DFT results

compound; symmetry; method; σ_abs/V for a small spherical nanoparticle in water at λ = 400–700 nm [μm²/μm³]; σ_abs/V for a small spherical nanoparticle in water at λ = 700–1350 nm [μm²/μm³]
Sr2CaPt2; Immm; r²SCAN; 25; 8.7
hexagonal MgInGa; P-62m, No. 189; r²SCAN; 5.7; 1.6